When cubic ScAlRu2 (space group Fm-3m) is calculated with HSE12s, the theoretical band gap is 0.00 eV. When monoclinic YScGe2 (space group Pm) is calculated with AM05, the theoretical band gap is 0.00 eV. We ran HSE06 on Ga2BN2P (space group Imm2) and found that its theoretical band gap is 2.12 eV. We ran HISS on trigonal BaHfP2O8 (space group P-3m1) and found that its theoretical band gap is 7.21 eV. When monoclinic KAgZn3O4 (space group Cm) (+2.4% biaxial strain in the (010) plane, other dimensions held) is calculated with WC, the theoretical band gap is 0.16 eV. When monoclinic Ba2CaTaO6 (space group C2/m) is calculated with r2SCAN+D3(BJ)-ATM, the theoretical band gap is 0.00 eV. We ran HSE06 on orthorhombic ZrPdAl2 (space group Cmcm) and found that its theoretical band gap is 0.00 eV. When rhombohedral Ga2Al3P3As2 (space group R3m) (-1% biaxial strain in the (0001) plane) is calculated with r2SCAN+rVV10, the theoretical band gap is 1.40 eV. When tetragonal AlB2N3 (space group I-4m2) (at 4.5 GPa) is calculated with LAK, the theoretical band gap is 4.30 eV. We ran HISS on tetragonal Rb2SrCaAs2 (space group P-4m2) and found that its theoretical band gap is 1.98 eV. We ran DD-RSH-CAM on trigonal NaLi2YP2 (space group P-3m1) (on the lattice of NaLi2AcP2) and found that its theoretical band gap is 1.32 eV. When orthorhombic CdPbGeO4 (space group Pmc2_1) (+1.6% biaxial strain in the (100) plane) is calculated with HSE06 (remark: doubtful), the theoretical band gap is 0.28 eV. When orthorhombic potassium metatantalate (space group Cmmm) is calculated with MGGAC, the theoretical band gap is 2.81 eV. Measurements on KTaO3 (perovskite, Pm-3m) find a band gap of 3.5 eV. When TiMoCu (space group P4/nmm) (+1.5% biaxial strain in the (100) plane) is calculated with r²SCAN, the theoretical band gap is 0.00 eV. We ran GW (G0W0@r2SCAN) on monoclinic Cu2HgSiSeS3 (space group Cm) and found that its theoretical band gap is 0.92 eV. When Ag4Se3S (space group Pm) is calculated with PBEsol, the theoretical band gap is 0.00 eV. We ran HISS+SOC on CaMg3P2N6 (space group P1) and found that its theoretical band gap is 5.63 eV. When orthorhombic RhInSn (space group Ima2) is calculated with BEEF-vdW, the theoretical band gap is 0.00 eV. We ran HSE06 on CuAu-ordered copper indium disulfide (+3% biaxial strain in the (100) plane, other dimensions held) and found that its theoretical band gap is 1.01 eV. In experiments on unstrained CuInS2 (chalcopyrite, I-42d), the band gap is 1.53 eV (300 K). We ran PBEsol on trigonal BeZn2Te3 (space group P3m1) and found that its theoretical band gap is 1.74 eV. When Au5Sn (space group R32) (at 20 GPa) is calculated with r2SCAN+rVV10, the theoretical band gap is 0.00 eV. In the lab, Au5Sn (R32) at ambient pressure shows a band gap of 0 eV (a metal, no gap). When tetragonal MgCd2S2Se (space group I-4m2) (+1.6% biaxial strain in the (001) plane) is calculated with TASK, the theoretical band gap is 2.92 eV. We ran mBEEF on triclinic BaSrZnCd3Al2Si2 (space group P1) and found that its theoretical band gap is 0.00 eV. When tetragonal NaLiCdTiO4 (space group I-4) (+1.5% biaxial strain in the (001) plane) is calculated with M08-SO, the theoretical band gap is 6.85 eV.